monoclinic K<sub>2</sub>BeAs<sub>2</sub> in #15 was studied in HSEsol, where its E<sub>f</sub> equals -0.40 eV atom⁻¹.

Within r2SCAN, Mn3Fe2B2 in C2/c is found to have an E<sub>f</sub> of -0.16 eV atom⁻¹.

triclinic BaCoSiO<sub>4</sub> in #1 was studied in r2SCAN+U, where its E<sub>f</sub> equals -2.73 eV atom⁻¹.

Within r2SCAN, Fe3CoGe4 in R3 is found to have an E<sub>f</sub> of 0.08 eV atom⁻¹.

hexagonal lanthanum gold nitride La2AuN in P63/mmc, hexagonal was studied in r2SCAN, where its E<sub>f</sub> equals -1.06 eV atom⁻¹.

orthorhombic NaFe<sub>2</sub>O<sub>2</sub>N in #36 was studied in r2SCAN, where its E<sub>f</sub> equals -1.14 eV atom⁻¹.

Within HSE06, triclinic KVWCl<sub>6</sub> in #1 is found to have an E<sub>f</sub> of -1.48 eV atom⁻¹.

cubic TlBa<sub>2</sub>TaO<sub>6</sub> in #225 was studied in r2SCANh, where its E<sub>f</sub> equals -2.68 eV atom⁻¹.

Within r2SCAN, rhombohedral Mn<sub>3</sub>O(CN<sub>2</sub>)<sub>2</sub> in #166 is found to have an E<sub>f</sub> of -0.61 eV atom⁻¹.

orthorhombic UMnB<sub>4</sub> in #65 was studied in r2SCAN, where its E<sub>f</sub> equals -0.56 eV atom⁻¹.

SrBeCm2O5 in I4/mcm was studied in r2SCAN, where its E<sub>f</sub> equals -3.27 eV atom⁻¹.

Si3Br7 in R-3 was studied in r2SCAN+D4, where its E<sub>f</sub> equals -0.59 eV atom⁻¹.